Simulation summary

ThTcCoSi2 (Cccm) / r²SCAN / shear modulus G: 70 GPa / Young modulus: 181 GPa
Ni3CdN (Pm-3m) / r²SCAN / shear modulus G: 74 GPa / Young modulus: 198 GPa
Ca7HgO8 (Fm-3m) / r²SCAN / shear modulus G: 66 GPa / Young modulus: 167 GPa
Rh2Sb2SnZr (P-4m2, no. 115) / r2SCAN+rVV10 / shear modulus G: 40 GPa / Young modulus: 110 GPa
In2KLa2N3Y2 (R-3m, no. 166) / r²SCAN / shear modulus G: 27 GPa / Young modulus: 71 GPa
Ba3O26Si4Ta6 (P-62m, no. 189) / r²SCAN / shear modulus G: 83 GPa / Young modulus: 199 GPa
PtInSi4P3 (P1) / GGA-PBEsol / shear modulus G: 62 GPa / Young modulus: 157 GPa
CaHfLu2Se6 (C2/m, no. 12) / r²SCAN / shear modulus G: 27 GPa / Young modulus: 66 GPa
MoN5Ti4 (I4/m, no. 87) / r²SCAN / shear modulus G: 173 GPa / Young modulus: 437 GPa
Ba3Ge5Si (P31m, no. 157) / r2SCAN+rVV10 / shear modulus G: 34 GPa / Young modulus: 84 GPa
Bi2Pd (I4/mmm, no. 139) / r²SCAN / shear modulus G: 13 GPa / Young modulus: 37 GPa
AgAu28Sr16 (P2/m, no. 10) / r2SCAN+rVV10 / shear modulus G: 21 GPa / Young modulus: 56 GPa